DFT results

non-crystalline InGaZnO₄, O atom (bonded to 2 Ga and 1 Zn at 1.82 to 1.99 Å), defect-free, quenched sample 1 / r2SCAN (remark: such values missed their lab check; a learned potential made the glass) / ¹⁷O QCC (C_Q) 5.35 MHz / electric field gradient asymmetry parameter 0.89